Computed values

1. amorphous InGaZnO4 quenched at 270 K/ps, O atom (neighbours Zn at 1.92 Å (which has 4 O), Zn at 2.03 Å (4 O), In at 2.09 Å (6 O), In at 2.28 Å (6 O); 1.77 Å from the defect) at an O vacancy (charge +2; the missing O was bonded to 1 In, 1 Ga and 2 Zn; nearest metals Zn at 1.6 Å, In at 2.3 Å, Zn at 2.3 Å, Ga at 2.7 Å and In at 3.4 Å), 1 eV broadening, energy scale calibrated to ZnO's measured peak: r2SCAN with half a core hole (remark: such values missed their lab check; a learned potential made the glass) onset of the O K-edge absorption (where the cross-section reaches 0.25 Mb) 531.69 eV, centroid of the O K-edge absorption (over 528 to 548 eV) 538.67 eV, peak energy of the O K-edge absorption (1st of 3 peaks) 534.0 eV, peak energy of the O K-edge absorption (2nd of 3 peaks) 537.8 eV, peak energy of the O K-edge absorption (3rd of 3 peaks) 547.2 eV